clean Ru(0001) surface, reaction [C2H3O2]* + MoCl5 → Cl* + [C2H3O2]MoCl4* at a full inhibitor layer of acetic acid (bound by AcOH → C2H3O2* + ½ H2; 7.6 per nm²), less one molecule per cell,, 10 Pa gas pressure, 1.57 nm² cell
functional: transition-state theory on r2SCAN+rVV10
remark: not checked against measurements; from a constrained structure, not a true saddle; the top may be a constrained point on the way into the layer; with estimated vibrations
base-10 logarithm of the reverse rate coefficient in s⁻¹ at 400 °C: 3.9